| crystal | symmetry | system | method | remark | formation energy [eV] |
|---|---|---|---|---|---|
| Ca2Si3C | R32 | neutral vacant Ca site (next to 2 C, 6 Ca and 12 Si), 24-atom supercell, elemental reference states | DFT (LDA) | doubtful: it includes the strain energy of another functional's geometry | 2.59 |